Simulation summary

We ran r2SCAN+rVV10 shifted to the HSE06 gap on Cs3LaDy2Se6 [C2/m] and found that its index of refraction at 589 nm for light polarized perpendicular to the ab-plane is 2.34, its index of refraction for b-polarized light (589 nm) is 2.44 and its real part of the refractive index for E ∥ a at 589 nm is 2.44.
We ran r²SCAN on the 193Ir Mössbauer resonance in NbIrAl₂ [P4/mmm, no. 123] and found that its isomeric shift of iridium referred to Ir metal is -0.16 mm/s.
We ran r²SCAN on SrLuCuSeS2 [Cmcm] and found that its band center ε_4p − E_VBM of occupied Se states is -3.18 eV, its S 3p orbital occupancy per atom is 5.0 and its band center ε_3p − E_VBM of occupied S states is -3.03 eV.
When Na₇Al₂Sb₅ [P2₁/m, no. 11] is calculated with r2SCAN+rVV10, the mean Na Bader volume is 10.7 Å³, the mean Al Bader volume is 11.5 Å³ and the mean Sb Bader volume is 54.8 Å³.
We ran r2SCAN+rVV10 shifted to the HSE06 gap on Tl3PmAc2S6 [C2/m] (remark: 4f levels left out) and found that its direct absorption edge (α = 1 μm⁻¹) is 3.21 eV, its calculated absorption onset energy minus bandgap is 0.58 eV, its direct absorption edge (α = 10 μm⁻¹) is 3.89 eV, its linear absorption coefficient (direct transitions, 589 nm) is 0.00 per μm and its ideal solar cell efficiency η (thickness L = 0.5 μm, direct absorption) is 3.2 %.
We ran r²SCAN on Hf₂ZrPd₃ [Cmmm, no. 65] and found that its Hf 5d orbital occupancy per atom is 2.9, its occupied Hf 5d band center relative to the Fermi level is -2.76 eV, its Zr 4d orbital occupancy per atom is 3.0, its occupied Zr 4d band center relative to the Fermi level is -2.18 eV, its Pd 4d orbital occupancy per atom is 9.2 and its occupied Pd 4d band center relative to the Fermi level is -3.98 eV.
When YRhPtSi₂ [I4̄m2, no. 119] is calculated with r²SCAN, the real part ε1 of the complex permittivity for 633 nm light is -2.7 and the Im(ε) at 633 nm is 16.
When Na₂CuGaF₇ [C2/c, no. 15] is calculated with r²SCAN, the me* is 18.00 m0.
When SrPd₃Si₂ [P6/mmm, no. 191] is calculated with r²SCAN, the bare conduction-electron plasma energy Ep is 5.04 eV, the smallest eigenvalue of the unscreened plasma frequency tensor is 3.83 eV, the lowest plasmon energy ħω_pl is 13.89 eV, the plasmonic figure of merit −ε′/ε″ at 633 nm is 0.42, the solar absorptivity of the opaque material is 41 % and the T_lum (film thickness 10 nm) is 40 %.
We ran r2SCAN + spin-orbit coupling on ScZrFe4 [F-43m] and found that its μ_orb of Sc (spins ∥ a) is -0.003 μ_B, its μ_orb of Zr (spins ∥ a) is -0.015 μ_B and its μ_orb of Fe (spins ∥ a) is 0.036 μ_B.
We ran r2SCAN+rVV10 on Cs₂IrI₂Br₄ [I4/mmm, no. 139] and found that its Cs 5p orbital occupancy per atom is 6.0, its occupied Cs 5p band center relative to the Fermi level is -7.15 eV, its Ir 5d orbital occupancy per atom is 7.5, its occupied Ir 5d band center relative to the Fermi level is -2.59 eV, its I 5p orbital occupancy per atom is 5.2 and its occupied I 5p band center relative to the Fermi level is -1.61 eV.
When Sr₂Au₁₅In₂ [R3̄m, no. 166] is calculated with r²SCAN, the electronic density of states N(EF) with SO coupling is 0.38 per eV per atom.